| crystal | space group | expt. | functional | result |
|---|---|---|---|---|
| InV2O6 | C2 | - | r2SCAN+U | pressure derivative of the band gap -8.6 meV/GPa; calculated change in band gap per unit volumetric strain 1.46 eV; calculated logarithmic volume derivative of the minimum direct bandgap 1.25 eV; logarithmic volume derivative of the magnetic moment 0.26; bulk modulus 170 GPa |
| CsAgPSe₃ | P2₁/c, monoclinic | - | r2SCAN+rVV10 | pressure derivative of the band gap -19.4 meV/GPa; calculated change in band gap per unit volumetric strain 0.37 eV; calculated logarithmic volume derivative of the minimum direct bandgap -0.13 eV; bulk modulus 19.1 GPa |
| sulvanite-type Cu₃TaS₄ | - | - | r²SCAN | pressure derivative of the band gap -5.7 meV/GPa; calculated change in band gap per unit volumetric strain 0.24 eV; calculated logarithmic volume derivative of the minimum direct bandgap 0.35 eV; bulk modulus 42.4 GPa |
| Tl2TeS3 | Pnma | - | r2SCAN+rVV10 | pressure derivative of the band gap -94.4 meV/GPa; calculated change in band gap per unit volumetric strain 2.07 eV; calculated logarithmic volume derivative of the minimum direct bandgap 1.53 eV; bulk modulus 22.0 GPa |
| RbV(HPO3)2 | Cmc21 | - | r2SCAN+U | pressure derivative of the band gap -8.3 meV/GPa; calculated change in band gap per unit volumetric strain 0.31 eV; calculated logarithmic volume derivative of the minimum direct bandgap 0.36 eV; logarithmic volume derivative of the magnetic moment 0.03; bulk modulus 37.1 GPa |
| Ag₃SbF₁₂ | P1̄, triclinic | - | r²SCAN | pressure derivative of the band gap 62.3 meV/GPa; calculated change in band gap per unit volumetric strain -1.23 eV; calculated logarithmic volume derivative of the minimum direct bandgap -1.06 eV; logarithmic volume derivative of the magnetic moment -0.77; bulk modulus 19.7 GPa |
| BaAuScS₃ | P2₁/m, monoclinic | - | r²SCAN | pressure derivative of the band gap -13.5 meV/GPa; calculated change in band gap per unit volumetric strain 0.77 eV; calculated logarithmic volume derivative of the minimum direct bandgap 0.77 eV; bulk modulus 57.0 GPa |
| WSeS | P-6m2 | - | r2SCAN+rVV10 | pressure derivative of the band gap -24.9 meV/GPa; calculated change in band gap per unit volumetric strain 1.02 eV; calculated logarithmic volume derivative of the minimum direct bandgap -1.51 eV; bulk modulus 40.8 GPa |
| CaAgSb | Pnma, orthorhombic | - | r²SCAN | pressure derivative of the band gap -26.2 meV/GPa; calculated change in band gap per unit volumetric strain 1.46 eV; calculated logarithmic volume derivative of the minimum direct bandgap -0.91 eV; bulk modulus 56.0 GPa |
| PbZrO₃ | Amm2, orthorhombic | PbZrO3 (orthorhombic perovskite, Pbam): bulk modulus = 154 GPa | r²SCAN | pressure derivative of the band gap -2.8 meV/GPa; calculated change in band gap per unit volumetric strain 0.37 eV; calculated logarithmic volume derivative of the minimum direct bandgap 1.16 eV; bulk modulus 132 GPa |
| BaCa2SbP | P4mm | - | r2SCAN+rVV10 | pressure derivative of the band gap -36.0 meV/GPa; calculated change in band gap per unit volumetric strain 0.99 eV; calculated logarithmic volume derivative of the minimum direct bandgap 1.52 eV; bulk modulus 27.7 GPa |
| Ni3GeSe2S2 | C2 | - | r²SCAN | pressure derivative of the band gap -20.4 meV/GPa; calculated change in band gap per unit volumetric strain 1.51 eV; calculated logarithmic volume derivative of the minimum direct bandgap 1.60 eV; logarithmic volume derivative of the magnetic moment 1.47; bulk modulus 74.3 GPa |
| kagome-staircase Ni₃V₂O₈ | - | bulk modulus = 139 GPa (orthorhombic, kagome staircase, 298 K, third-order Birch-Murnaghan fit, hydrostatic data to 7.6 GPa, high-pressure powder XRD) | r2SCAN+U | pressure derivative of the band gap -16.4 meV/GPa; calculated change in band gap per unit volumetric strain 2.32 eV; logarithmic volume derivative of the magnetic moment 0.09; bulk modulus 142 GPa |
| Sr₄SnO₆ | R3̄c, rhombohedral | - | r²SCAN | pressure derivative of the band gap 66.8 meV/GPa; calculated change in band gap per unit volumetric strain -6.45 eV; calculated logarithmic volume derivative of the minimum direct bandgap -5.60 eV; bulk modulus 96.5 GPa |
| Bi₆ZnO₈(SO₄)₂ | C2, monoclinic | - | r²SCAN | pressure derivative of the band gap -13.8 meV/GPa; calculated change in band gap per unit volumetric strain 0.71 eV; calculated logarithmic volume derivative of the minimum direct bandgap 2.60 eV; bulk modulus 51.7 GPa |
| SbF₃ | Pnma, orthorhombic | - | r2SCAN+rVV10 | pressure derivative of the band gap -17.8 meV/GPa; calculated change in band gap per unit volumetric strain 0.37 eV; calculated logarithmic volume derivative of the minimum direct bandgap 0.33 eV; bulk modulus 20.5 GPa |